DFT results

## (010) Er3Ru2GaGe2 surface (Cmcm)
r2SCAN results
remark: on (010), nearest to Er and Ga
final-state energy for N2 dissociation onto adjacent sites (r2SCAN): -3.25 eV